Simulation summary

At the TASK level, SnRbCsBrCl3I2 in C2 shows a m_e* of 0.77 m_0.
At the DFT-HSE06 level, Na2WO2F4 in C2/m (remark: doubtful) shows a m_e* of 7.15 m_0.